When the potassium samarium terbium selenide K3Sm2TbSe6 (C2/m) is calculated with r²SCAN+rVV10, the formation energy is -2.1 eV/atom.

We ran r²SCAN on KSrB3H12 (Pna2_1) and found that its formation energy is -0.4 eV/atom.

We ran r²SCAN on GaSc4AsSe2 (P2/m) and found that its formation energy is -1.5 eV/atom.

When La3Ir3Ga (Cmcm) is calculated with r²SCAN, the formation energy is -0.8 eV/atom.

When the cesium silver technetium chloride CsAgTcCl6 (P-31c) is calculated with r²SCAN+rVV10, the formation energy is -1.3 eV/atom.

We ran r²SCAN on the lanthanum rhodium oxide LaRhO3 (Cmcm) and found that its formation energy is -2.3 eV/atom.

We ran r²SCAN on the radium lead oxide RaPb3O4 (P-62c) and found that its formation energy is -1.7 eV/atom.

When the rubidium tungsten chloride Rb3W2Cl9 (P6_3/mmc) is calculated with r²SCAN+U+rVV10, the formation energy is -1.6 eV/atom. In experiments on Rb3W2Cl9 (phase not stated), the formation enthalpy is -2477 kJ/mol (298 K, combustion and solution calorimetry).

When the strontium indium germanide Sr3In2Ge (Cmcm) is calculated with r²SCAN, the formation energy is -0.6 eV/atom.

We ran r²SCAN on Pd3Au4Zn intermetallic (C2/m) and found that its formation energy is -0.2 eV/atom.

When Fr2PdAs2 (Cmcm) is calculated with r²SCAN+rVV10, the formation energy is -0.6 eV/atom.

We ran r²SCAN on the strontium manganese neptunium sulfide Sr2MnNpS6 (P2_1/c) and found that its formation energy is -1.7 eV/atom.

When the barium indium phosphide BaIn2P2 (P2/m) is calculated with r²SCAN+rVV10, the formation energy is -0.8 eV/atom.

When C15 Rh2La is calculated with r²SCAN, the formation energy is -0.7 eV/atom.

When the barium silver tin selenide BaAg2SnSe4 (Ama2) is calculated with r²SCAN+rVV10, the formation energy is -0.9 eV/atom.

When Ti5Co intermetallic (Cmcm) is calculated with r²SCAN, the formation energy is 0.0 eV/atom.

We ran r²SCAN+rVV10 on C4H8ErNO8 (P2_1) and found that its formation energy is -1.2 eV/atom.

We ran r²SCAN on NbCrFe intermetallic (Amm2) and found that its formation energy is 0.1 eV/atom.

We ran r²SCAN+rVV10 on the cesium molybdenum selenide Cs3MoSe3 (C2/m) and found that its formation energy is -1.1 eV/atom.

When Rh5Zn2Al intermetallic (I4/mmm) is calculated with r²SCAN, the formation energy is -0.4 eV/atom.

When Ag3Te2S (Cmcm) is calculated with r²SCAN+rVV10, the formation energy is 0.0 eV/atom.

We ran r²SCAN+rVV10 on the cesium calcium magnesium chloride Cs3CaMg2Cl9 (P-3m1) and found that its formation energy is -2.5 eV/atom.

When ClO2 (Pbca) is calculated with r²SCAN+rVV10, the formation energy is 0.1 eV/atom.

We ran r²SCAN on the ytterbium iridium germanide YbIrGe (Pnma) and found that its formation energy is -0.9 eV/atom.

We ran r²SCAN+rVV10 on the rubidium magnesium neptunium selenide Rb2MgNp2Se6 (C2/m) and found that its formation energy is -1.6 eV/atom.

When the niobium carbide NbC (P6_3/mmc) is calculated with r²SCAN, the formation energy is -0.6 eV/atom. When NbC (Fm-3m) is measured, the formation enthalpy is -140.7 kJ/mol (298 K).

We ran r²SCAN on La4Ag intermetallic (I4/mmm) and found that its formation energy is -0.1 eV/atom.

We ran r²SCAN on the cobalt platinum germanide CoPtGe4 (R-3m) and found that its formation energy is -0.2 eV/atom.

When C6H4Cl2CuN2S (P21/m) is calculated with r²SCAN+rVV10, the formation energy is -0.1 eV/atom.

When ordered MgTe0.5Se0.5 (I-42d) is calculated with r²SCAN+rVV10, the formation energy is -1.2 eV/atom.

We ran r²SCAN on HfCo3B (Pm-3m) and found that its formation energy is -0.3 eV/atom.

We ran r²SCAN on La5Ni6Al11 (Cmmm) and found that its formation energy is -0.6 eV/atom.